First-principles data

Compound & System & Method & Remark & Minimum C-W distance between adsorbate C and surface W [Å] \\
\hline
aniline adsorbed on bare WC(0001), ending in W & intact molecule, surface coverage 1.14 nm^-2 & rev-vdW-DF2 & - & 2.23 \\
CF$_{2}$ on the clean (001) surface of tetragonal β-Mo$_{2}$N-type W$_{2}$N & intact molecule, surface coverage 0.68 nm^-2 & rev-vdW-DF2 & the surface is metastable, as it has a lower form; at best metastable, as a reacted form is lower in r2SCAN+rVV10 & 2.05 \\